First-principles data

formula; symmetry; system; method; remark; result
antiparallel bilayer HfS2 with AbC AcB stacking; -; under a vertical pressure of 8 GPa, sites lettered from the bottom, anions in capitals; HSE06 on r2SCAN+rVV10 geometries; not checked against measurements; mean electrostatic potential at the upper layer's atoms minus the lower's -19.3 mV
ordered Ga0.125Al0.875N; Cm, monoclinic; iron-for-gallium substitution (FeGa), an ordered alloy, in the growth that favours it most, with chemical potentials relative to the elements of -0.09 eV for Fe and -0.27 eV for Ga; r2SCAN with HSE06 band edges; not checked against measurements; "formation energy with Fermi level at valence band top (charge +2) 0.26 eV; formation energy with Fermi level at valence band top (charge +1) 0.52 eV; formation energy with Fermi level at valence band top (charge 0) 1.42 eV; formation energy with Fermi level at valence band top (charge -1) 5.09 eV; formation energy with Fermi level at valence band top (charge -2) 10.65 eV; formation energy with Fermi level in mid gap 1.42 eV"
clean p(2×2)-reconstructed Si(100) surface with asymmetric (buckled) dimers after uptake of 13.5 Cl atoms/nm²; -; reaction Cl(g) → Cl(surface), 1.18 nm² cell; RPBE//r2SCAN+rVV10; "r2SCAN+rVV10 missed its lab check on metals; a rebuilt layer, which a real surface needn't reach"; mean reaction energy (from zero up to this coverage) -3.04 eV
single Rh atom on free-standing monolayer 1H-WS2 with a V_WS6 vacancy complex (one W and its six S neighbours missing); -; where it lands, in a periodic sheet of 74 atoms; HSE06+rVV10 on r2SCAN+rVV10 geometries; -; "highest filled level relative to the vacuum (on the atom's side) -5.98 eV; lowest empty level relative to the vacuum (on the atom's side) -5.34 eV"
amorphous Ta2O5 with 4.7 OH per nm²; -; reaction Mo(CO)6 → Mo(CO)5* + CO, 1.27 nm² cell; r2SCAN+rVV10; "one patch of a glass that a learned potential made; the slab has a lower form"; length of the new Mo-O bond in the product 2.27 Å
bare (0001) face of ruthenium; -; "reaction Hf(NO3)4 → Hf(NO3)4* (between the inhibitors) at a full inhibitor layer of acetylacetone (enol) (bound by Hacac → C5H7O2* + ½ H2; 2.5 per nm²), 1.57 nm² cell"; rev-vdW-DF2//r2SCAN+rVV10; "not checked against measurements; the adsorbed precursor is ionized, so this holds only at about one per cell; the inhibitors move aside, over an unknown barrier; the top may be a constrained point on the way into the layer"; activation barrier (from the adsorbed state) 0.83 eV
low-density amorphous form of SiO2; -; one N2 molecule, at one cell's bottleneck, in a ring of 9 Si and 9 O atoms, centred 2.59 Å from the nearest atom of the undisturbed glass, closest contact N to O 2.79 Å; r2SCAN+rVV10; "the glass is a bond-switching model; one of the path's saddles is unconfirmed, so the barrier may be too low"; "length of the hop over the barrier 4.2 Å; largest net move of an atom of the glass in the hop over the barrier 0.0 Å; barrier of that single hop from its shallower side (at coarser settings) 0.20 eV; barrier of that single hop from its deeper side (at coarser settings) 0.22 eV"
Mo2N; I41/amd, tetragonal; free-standing (101) nanofilm (thickness 0.37 nm), 6 atomic layers, both faces Mo-terminated and cut 0.94 Å above the next Mo/N layer; r2SCAN; magnetic here, unlike the bulk, perhaps spuriously; density of states at the Fermi level 0.657 states/(eV atom)
an extra Li atom in amorphous Zr2Al2O7; -; Fermi level at mid-gap; HSE06 on r2SCAN geometries; "not checked against measurements; a learned potential made the glass"; most stable charge state 1 e
the aqueous conversion of [Ru(C2H7O7P2)(H2O)5]²⁺ (octahedral, doublet, ligand bound by 1 phosphoryl O, protonated at alcohol O and phosphoryl O ×3) to [Ru(C2H7O7P2)(H2O)4]²⁺ (octahedral, doublet, ligand bound by 1 alcohol OH and 1 phosphoryl O, protonated at coordinated alcohol O and phosphoryl O ×3); -; "balanced by liquid water; ligand, in any protonation state: 1-hydroxyethane-1,1-diphosphonate"; LC-ωPBE-D3(BJ)/SMD//B3LYP-D4 with no outer waters; not checked against measurements; standard Gibbs energy change at 25 °C 6.9 kJ/mol
gaseous GeClBr3⁺; -; doublet, cation of: tribromochlorogermane; ωB97X-D3(BJ); -; "Hirshfeld charge on the Ge atom 0.42 e; Hirshfeld charge on the Cl atom 0.02 e; least positive Hirshfeld charge on one Br atom 0.10 e; most positive Hirshfeld charge on one Br atom 0.23 e; Hirshfeld spin population on the Ge atom 0.01; Hirshfeld spin population on the Cl atom 0.00"
gas-phase dissociative ionization e⁻ + BCl3(SMe2) → BCl2(SMe2) + Cl⁺ + 2 e⁻; -; -; ωB97M-V//ωB97X-D3(BJ); not checked against measurements; thermochemical threshold energy at 0 K 17.81 eV